Crystal & Functional & Remark & Distance to the nearest Cu atom at the step's foot [angstrom] & QTAIM charge at the foot of the step [e] & Absolute value of the Hirshfeld magnetic moment at the step's foot [Bohr magnetons] \\
\hline
single Al adatom at a triangular-microfacet step edge (B step) on the (111) face of Cu & r²SCAN+rVV10 & the adatom is metastable, as it's lower once it enters or rearranges the surface & 2.43 & 1.09 & 0.00 \\